ThFe2Si2 in I4/mmm; DFT-PBE; volumetric mass density 8.45 g/cm3; E_compound − E_competing phases -86 meV per atom; cohesive energy E_c 5.75 eV per atom; electronic DOS g(E_F) 0.70 per eV per atom
SiTeS in I212121; hybrid DFT (HSE06); theoretical minimum vertical gap between the valence and conduction bands 1.95 eV